Calculated properties

formula & system & method & remark & most stable defect charge state with the Fermi energy at the amorphous ZrO₂ valence-band edge [e] & equilibrium charge state at EF = EC in a-ZrO₂ [e] \\
\hline
missing O atom near the interface of amorphous ZrO₂ with amorphous SiO₂ & distance to interface 2 = 3.0 Å, in a-ZrO₂, Zr coordination number 4 & r2SCAN & one site in one model; shallow levels aren't counted; a lower structure may be missing & 2 & 0.00 \\
interstitial hydrogen near the interface between amorphous ZrO₂ and the underlying amorphous Al₂O₃ & 0.3 Å inside a-Al₂O₃ from interface 2, coordinated by 1 O (q = +1) or 2 Zr (q = -1) & HSE06 & one site in one model; shallow levels aren't counted & 1 & -1 \\